Simulation summary

Zr4GaSnN2 [P-6m2], neutral Sn vacancy, 32-atom cell, from the pure elements by SevenNet-l3i5 (machine-learned potential) => E$_{form}$ 1.72 eV
intermetallic Ba$_2$CaAu [#123], neutral Ca$_{\mathrm{i}}$ defect, 32-atom host supercell, chemical potentials taken from the elemental phases by r²SCAN+SOC (remark: doubtful: it includes the strain energy of another functional's geometry) => E$_{form}$ 1.54 eV
CaCuSb (calcium copper antimonide) [#194], neutral V$_{\mathrm{Sb}}$ defect, 24-atom host supercell, chemical potentials taken from the elemental phases by GGA-PBEsol => E$_{form}$ 3.38 eV
InGa$_3$Te$_3$S [#156], neutral In$_{\mathrm{S}}$ defect, 32-atom host supercell, chemical potentials taken from the elemental phases by r²SCAN+D3(BJ) => E$_{form}$ 3.18 eV
intermetallic PdAg$_3$ [#194], neutral Ag$_{\mathrm{Pd}}$ defect, Pd-rich limit, 24-atom supercell by LDA (remark: doubtful: it includes the strain energy of another functional's geometry) => E$_{form}$ -0.03 eV
Ta3W2Mo [Cmmm], neutral W vacancy (site 3 of 3), 36-atom cell, from the pure elements by PET-OMat-S (machine-learned potential) => E$_{form}$ 3.20 eV
PbSn$_2$S$_2$Se [#4], neutral Se$_{\mathrm{S}}$ defect, 24-atom host supercell, chemical potentials taken from the elemental phases by r²SCAN (remark: doubtful: it includes the strain energy of another functional's geometry) => E$_{form}$ 0.06 eV
Sn$_2$Ge$_3$SiN$_8$ [#44], neutral Si$_{\mathrm{Ge}}$ defect (4-fold site), 28-atom host supercell, chemical potentials taken from the elemental phases by r²SCAN => E$_{form}$ -1.82 eV
ScRu$_2$Ge$_2$ (scandium ruthenium germanide) [#139], neutral Ge$_{\mathrm{i}}$ defect, 25-atom host supercell, chemical potentials taken from the elemental phases by SG4 (remark: doubtful: it includes the strain energy of another functional's geometry) => E$_{form}$ 1.33 eV
platinum disulfide (PtS$_2$) [#227], neutral V$_{\mathrm{Pt}}$ defect, S-rich limit, 24-atom supercell by HSE06 (remark: doubtful: the cell, or its vacuum, may be too small for this result) => E$_{form}$ 3.12 eV
Al$_8$PAs$_5$Sb$_2$ [#8], neutral As$_{\mathrm{Al}}$ defect (site 8 of 8), 48-atom host supercell, chemical potentials taken from the elemental phases by SevenNet-l3i5 (machine-learned potential) => E$_{form}$ 1.08 eV
Ba$_9$Ge$_4$O [#12], neutral Ge$_{\mathrm{i}}$ defect, 28-atom host supercell, chemical potentials taken from the elemental phases by SCAN+rVV10 (remark: doubtful: it includes the strain energy of another functional's geometry) => E$_{form}$ -0.20 eV
Cs$_4$O$_5$At [#79], neutral V$_{\mathrm{O}}$ defect (site 2 of 2), 30-atom host supercell, chemical potentials taken from the elemental phases by LDA (remark: doubtful: it includes the strain energy of another functional's geometry) => E$_{form}$ 0.27 eV
TaNbRu5Co [P4/mmm], neutral Ru vacancy (next to 4 Nb and 8 Ru), 32-atom cell, from the pure elements by mBEEF (remark: doubtful: it includes the strain energy of another functional's geometry) => E$_{form}$ 2.48 eV
Pt$_2$AgSe$_3$ (platinum silver selenide) [#164], neutral Ag$_{\mathrm{Pt}}$ defect (6-fold site), 36-atom host supercell, chemical potentials taken from the elemental phases by r²SCAN => E$_{form}$ 1.09 eV
Zr$_3$N$_2$S [#194], neutral N$_{\mathrm{i}}$ defect, 48-atom host supercell, chemical potentials taken from the elemental phases by GGA-PBEsol => E$_{form}$ 2.12 eV
In$_7$P$_3$As$_4$ [#44], neutral H$_{\mathrm{i}}$ defect, 28-atom host supercell, chemical potentials taken from the elemental phases by HSE06 (remark: doubtful: it includes the strain energy of another functional's geometry) => E$_{form}$ 1.83 eV
PtCu8 [I4/mmm], neutral N interstitial, 27-atom cell, from the pure elements by BEEF-vdW (remark: doubtful: it includes the strain energy of another functional's geometry) => E$_{form}$ 2.98 eV
NiNbGe2 [P4/nmm], neutral Ge vacancy (4-fold site), 32-atom cell, from the pure elements by GGA-PBEsol => E$_{form}$ 2.86 eV
Cd5Se4Te [I-4], neutral Te interstitial, 30-atom cell, from the pure elements by SevenNet-0+D3(BJ) (machine-learned potential) => E$_{form}$ 1.46 eV
CsKCd$_2$P$_2$ (cesium potassium cadmium phosphide) [#164], neutral V$_{\mathrm{Cs}}$ defect, 24-atom host supercell, chemical potentials taken from the elemental phases by r²SCAN (remark: doubtful) => E$_{form}$ 2.03 eV
CsFeMo2O8 [P-3], neutral V_O (4-fold site), 36-atom host supercell, chemical potentials taken from the elemental phases by GGA-PBEsol (remark: not the ground state; doubtful) => E$_{form}$ 4.19 eV
intermetallic Ba$_2$Au [#139], neutral V$_{\mathrm{Au}}$ defect, Ba-rich limit, 27-atom supercell by PET-OMat-S (machine-learned potential) => E$_{form}$ 0.11 eV
intermetallic Ca$_2$InBi$_5$ [#139], neutral Ca$_{\mathrm{In}}$ defect, 32-atom host supercell, chemical potentials taken from the elemental phases by AM05 (remark: doubtful: it includes the strain energy of another functional's geometry) => E$_{form}$ -1.09 eV